Calculated properties

DFT-PBEsol run on monoclinic Li3CuB4C4 (space group #10), -1.5% uniaxial strain along [001] finished: strain energy Es = 0.553 meV per atom, uniaxial normal stress (compression negative) = -1.000 GPa
MACE-MPA-0 (machine-learned potential) run on tetragonal Sr2RuHfO6 (space group #123) finished: Voigt–Reuss–Hill shear modulus = 78.26 GPa, E_VRH = 202.4 GPa, Poisson's ratio from the Hill-averaged bulk and shear moduli = 0.293, speed of sound (longitudinal, polycrystalline) = 6.277 km s⁻¹, speed of sound (shear waves, polycrystal) = 3.395 km s⁻¹, Debye temperature from elastic constants = 474.1 K
DFT-PBE run on trigonal AuCuSnIn (space group #156) (remark: without LO-TO splitting) finished: highest phonon wavenumber at q = 0 (without LO–TO splitting) = 192 cm⁻¹
DFT-PBEsol run on rhombohedral Cu2Al3 (space group #166) finished: DOS near EF (about ±0.2 eV) = 0.319 states/eV per atom, ħω_p (directional average) = 7.194 eV, Drude plasma frequency for light polarized in the basal plane = 7.828 eV, c-axis unscreened plasma energy = 5.719 eV, product of resistivity and electron mean free path, averaged over directions = 9.342 10⁻¹⁶ Ω m², resistivity–mean free path product in the basal plane = 8.139 10⁻¹⁶ Ω m²
DFT-PBEsol run on trigonal InGaAlP3 (space group #156) (remark: without LO-TO splitting) finished: highest phonon wavenumber at q = 0 (without LO–TO splitting) = 435 cm⁻¹
DFT-PBEsol run on tetragonal Pb2SnTiO6 (space group #99) finished: theoretical density = 8.541 g cm⁻³, mean nearest-neighbour (NN) spacing = 2.047 angstrom, a = 5.615 angstrom, c-axis lattice parameter = 4.175 angstrom, minimum distance from Pb to any other atom = 2.534 angstrom
HSEsol run on cubic KCu3MnS4 (space group #215) finished: maximum spin magnetic moment on a single atom = 3.346 Bohr magnetons
PET-OMat-S (machine-learned potential) run on half-Heusler CdCuSb, on the lattice of MgCuSb finished: bulk elastic modulus = 99 GPa
DFT-PBEsol run on L21 LuCu2In, at 15 GPa (remark: without LO-TO splitting) finished: highest phonon wavenumber at q = 0 (without LO–TO splitting) = 211 cm⁻¹
DFT-r2SCAN run on monoclinic Hf2ZrWC4 (space group #12), -1.5% biaxial strain in the (100) plane finished: a = 10.82 angstrom, length of lattice vector b = 3.181 angstrom, c-axis lattice parameter = 5.506 angstrom, theoretical density = 12.09 g cm⁻³, mean nearest-neighbour (NN) spacing = 2.238 angstrom, d_min(Zr–first shell) = 2.286 angstrom
PET-OMat-S (machine-learned potential) run on tetragonal ZrCrN2 (space group #123), +2.25% biaxial strain in the (001) plane finished: strain energy Es = 13.90 meV per atom, mean in-plane stress σ∥ (positive = tensile) = 8.436 GPa
DFT-r2SCAN run on orthorhombic Zr2MoRu3Si3 (space group #38), -0.75% biaxial strain in the (001) plane finished: longest Si bond length in the first coordination shell = 2.786 angstrom, lattice strain Δd/d0 of the (001) planes = 0.648 %
rev-vdW-DF2 run on Ga2Al4PAs5 (space group P3m1) finished: calculated lowest direct bandgap = 0.973 eV
PET-OMat-S (machine-learned potential) run on hexagonal CrTi6C4Ge (space group #187) finished: bulk elastic modulus = 192 GPa
PET-MAD-S 1.6 (machine-learned potential) run on monoclinic HfZrSi2 (space group #14), -1.5% uniaxial strain along [001] finished: volume per atom = 17 Å³/atom
BLYP run on cubic Ge5C3 (space group #215) finished: volume per atom = 16 Å³/atom
SevenNet-l3i5 (machine-learned potential) run on hexagonal Ta3S4 (space group #176) finished: Voigt–Reuss–Hill shear modulus = 49.08 GPa, E_VRH = 125.0 GPa, single-crystal elastic constant C11 = 139.7 GPa, single-crystal elastic constant C12 = 45.03 GPa, single-crystal elastic constant C13 = 73.51 GPa, single-crystal elastic constant C33 = 186.3 GPa
DFT-PBE run on BiSbS3 (space group Pmc21) (remark: doubtful) finished: mh* (harmonic average over directions) = 0.647 m_e
DFT-r2SCAN run on rhombohedral Cd3SnS4 (space group #166), on the lattice of Cd3GeS4 finished: DOS near EF (about ±0.2 eV) = 0.138 states/eV per atom
MACE-MPA-0 (machine-learned potential) run on monoclinic HfZr2TiO8 (space group #6), -1.5% biaxial strain in the (010) plane finished: volume per atom = 12 Å³/atom
DFT (LDA) run on monoclinic HfWO4 (space group #14), +1% uniaxial strain along [010], other dimensions held finished: mean nearest-neighbour (NN) spacing = 2.003 angstrom, d_min(Hf–first shell) = 2.044 angstrom, longest Hf bond length in the first coordination shell = 2.131 angstrom
SevenNet-l3i5 (machine-learned potential) run on monoclinic NbMo2Se4 (space group #12) (remark: without LO-TO splitting) finished: highest phonon wavenumber at q = 0 (without LO–TO splitting) = 257 cm⁻¹
DFT (LDA) run on trigonal VSn2S6 (space group #164), -1.5% uniaxial strain along [0001] finished: calculated E_gap = 0.0 eV
PET-OMat-S (machine-learned potential) run on monoclinic NaCrTeS4 (space group #10) (remark: without LO-TO splitting) finished: highest phonon wavenumber at q = 0 (without LO–TO splitting) = 323 cm⁻¹
DFT-PBEsol run on tetragonal GaSbP2 (space group #115), on the lattice of GaAlP2 finished: mean nearest-neighbour (NN) spacing = 2.304 angstrom, average nearest-neighbor distance at the 4-coordinate Sb site = 2.502 angstrom
DFT (LDA) run on MgWO4 (space group I41/amd) (remark: doubtful: it includes the strain energy of another functional's geometry) finished: heat of formation = -2.6 eV atom⁻¹; vs expt.: MgWO4 (P2/c): formation enthalpy -366.3 kcal/mol, or -2.647 eV/atom (298 K)
DFT-r2SCAN run on tetragonal Ti3Ta2Al11 (space group #99) finished: DOS near EF (about ±0.4 eV) = 0.366 states/eV per atom
DFT-PBEsol run on monoclinic Sn4Ge3Si5 (space group #8), at 2 GPa finished: longest Si bond length in the first coordination shell = 2.612 angstrom, ΔV/V0 = -3.076 %
PET-OMat-S (machine-learned potential) run on orthorhombic WCoPtNi (space group #47) finished: volume per atom = 13 Å³/atom
rev-vdW-DF2 run on ScGe2SbTe5 (space group P3m1), -0.5% biaxial strain in the (10-10) plane finished: average electron effective mass = 0.58 m_e
DFT-PBEsol run on orthorhombic yttrium oxytungstate (Y2WO6) (space group #64), on the lattice of Bi2WO6 (remark: doubtful) finished: average electron effective mass = 0.41 m_e
DFT-PBE run on rhombohedral RhCo (space group #166) finished: DOS near EF (about ±0.2 eV) = 1.495 states/eV per atom, Fermi velocity averaged over the Fermi surface = 3.498 10⁵ m/s, spin polarization P close to the Fermi level = -31.26 %, maximum spin magnetic moment on a single atom = 1.864 Bohr magnetons